DFT results

a free-standing (210) film of 9 cation layers cut from rock salt (Fm-3m) MgO, bare / r2SCAN+rVV10 (remark: not checked against measurements) / surface stress component parallel to the 4.19 Å lattice vector (positive = tensile): 4.85 N/m / diagonal component of the surface stress tensor perpendicular to the 4.19 Å lattice vector (tension taken as positive): -1.91 N/m / absolute shear surface stress along the 4.19 Å lattice vector: 0.00 N/m